Simulation summary

A 2D form of trigonal PtS2 (#164) (4 monolayers) was studied in PBEsol, where its hole mass (harmonic mean over directions) equals 4.371 m_e.

Within PBE+D3(BJ), rhombohedral AlInGa2S6 (#146) is found to have a hole mass (harmonic mean over directions) of 0.639 m_e and an energy of mixing from InGaS3 and AlGaS3 in the R3c structure of 2.294 meV/atom.

monoclinic CsK3Pb2O6 (#6) was studied in LDA (remark: doubtful), where its hole mass (harmonic mean over directions) equals 2.124 m_e.

Within PBE, monoclinic Ga3AlO6 (#8) is found to have a hole mass (harmonic mean over directions) of 3.443 m_e.

A 2D form of monoclinic SnSSe (#6) (2 monolayers) was studied in PBE+D3, where its hole mass (harmonic mean over directions) equals 0.343 m_e.

Within PBE, orthorhombic Cs2TeSe2 (#36) is found to have a hole mass (harmonic mean over directions) of 1.615 m_e and an energy of mixing from Cs2Te3 and Cs2Se3 in the Cc structure of -44.95 meV/atom.

A sheet of W4Se7S (R3m) (2 layers) was studied in PBE+D3(BJ), where its hole mass (harmonic mean over directions) equals 1.136 m_e.

Within PBEsol, orthorhombic Ba4ZrSnTi2O12 (#25) (remark: doubtful) is found to have a hole mass (harmonic mean over directions) of 1.158 m_e.

A 2D form of Al2SeS was studied in RPBE (remark: doubtful), where its hole mass (harmonic mean over directions) equals 3.079 m_e.

Within PBEsol, monoclinic HfZrN2S (#8) is found to have a hole mass (harmonic mean over directions) of 0.465 m_e.

monoclinic HfSn3Se2S6 (#12) was studied in revPBE, where its hole mass (harmonic mean over directions) equals 0.483 m_e.

Within PBE+D3, monoclinic Zn2Cd2TeSe2S (#3) is found to have a hole mass (harmonic mean over directions) of 0.191 m_e.

Within PBE, monoclinic MgSb2O6 (#12) (remark: doubtful) is found to have a hole mass (harmonic mean over directions) of 0.895 m_e.

Within LDA (VWN), monoclinic HfPtS4 (#10) (remark: doubtful: the cell's symmetry or starting geometry may have kept it from a lower structure) is found to have a hole mass (harmonic mean over directions) of 0.556 m_e.

chalcopyrite MgGeP2 was studied in PBEsol, where its hole mass (harmonic mean over directions) equals 0.272 m_e.

cubic Al4Sb3P (#215) was studied in PBE+D3(BJ), where its hole mass (harmonic mean over directions) equals 0.205 m_e, its highest zone-centre vibration of the computed cell equals 368.8 cm⁻¹ and its energy of mixing from AlSb and AlP in the F-43m structure equals 51.52 meV/atom.

monoclinic InGa2Al2P5 (#6) was studied in PBEsol, where its hole mass (harmonic mean over directions) equals 0.267 m_e and its energy of mixing from Ga3Al2P5 and In3Al2P5 in the Cm structure equals 6.905 meV/atom.

Within r2SCAN, tetragonal BaCaZr2O6 (#121) (remark: doubtful) is found to have a hole mass (harmonic mean over directions) of 1.375 m_e.

Within r2SCAN, monoclinic Cd4Mg3ZnSe3Te5 (#6) is found to have a hole mass (harmonic mean over directions) of 0.386 m_e and an energy of mixing from Cd4Zn4Se3Te5 and Cd4Mg4Se3Te5 in the Pm structure of 8.001 meV/atom.

MgZnCd8Se10 (Pm) was studied in LDA, where its hole mass (harmonic mean over directions) equals 0.183 m_e and its energy of mixing from MgCd4Se5 and ZnCd4Se5 in the Cm structure equals -1.632 meV/atom.

Al8AsPSb6 (Amm2) was studied in r2SCAN (remark: doubtful), where its hole mass (harmonic mean over directions) equals 0.338 m_e.

Within PBE, a 2D form of monoclinic HfZrP2Cl2 (#6) (1L) (remark: doubtful) is found to have a hole mass (harmonic mean over directions) of 2.364 m_e.

rhombohedral ScInO3 (#161) was studied in PBE, where its hole mass (harmonic mean over directions) equals 1.820 m_e, its shear modulus (Hill average) equals 68.10 GPa, its Young's modulus (Hill average) equals 179.2 GPa, its elastic constant C11 equals 274.7 GPa, its elastic constant C12 equals 138.2 GPa and its elastic constant C13 equals 106.1 GPa.

Within r2SCAN, orthorhombic β-LiAlO2 is found to have a hole mass (harmonic mean over directions) of 2.969 m_e.

triclinic BPS3O (#1) was studied in PBEsol (remark: doubtful), where its hole mass (harmonic mean over directions) equals 0.983 m_e.

Within LDA, rhombohedral InGaSe2 (#160) (remark: doubtful: the gap is so narrow that the bands may be inverted) is found to have a hole mass (harmonic mean over directions) of 0.080 m_e.

Within PBE, SnGeSi14 (Amm2) is found to have a hole mass (harmonic mean over directions) of 0.200 m_e and an energy of mixing from GeSi7 and SnSi7 in the I-42m structure of 4.023 meV/atom.

W2Se3Te (C2/m) was studied in rev-vdW-DF2, where its hole mass (harmonic mean over directions) equals 1.056 m_e.

Within PBE, monoclinic Lu6TaNbO14 (#12) is found to have a hole mass (harmonic mean over directions) of 2.165 m_e.

Within PBE+U, Ca2ZnCoSi4O12 (C2) (remark: doubtful) is found to have a hole mass (harmonic mean over directions) of 9.335 m_e.

Within RPBE, orthorhombic MgCdZn2Ge2O8 (#44) (remark: doubtful) is found to have a hole mass (harmonic mean over directions) of 2.829 m_e.

Within PBE+D3(BJ), a 2D form of monoclinic HfSSe (#12) (1L) is found to have a hole mass (harmonic mean over directions) of 0.181 m_e.